formula  space group  method  remark  result
SnGeSb2S5  No. 160  HSE03  doubtful: the gap is so narrow that the bands may be crossed or inverted  theoretical band gap 0.13 eV
Au2Zr  No. 139  LDA  -  bulk modulus 182 GPa